Computed values

Q: What does r2SCAN give for ZnAlNOF6 (space group Pnma)?
A: The cell volume per atom is 12 Å3/atom.

Task: estimate the HSE06 result for Ag3SbS4 (space group Pmn21, orthorhombic).
Answer: cell volume per atom 25 Å3/atom

Q: What does r2SCANh give for ZnInAlGeN4 (space group I-4)?
A: The cell volume per atom is 12 Å3/atom.

Task: estimate the r2SCAN result for LiNb5C4O2 (space group P-3m1).
Answer: cell volume per atom 11 Å3/atom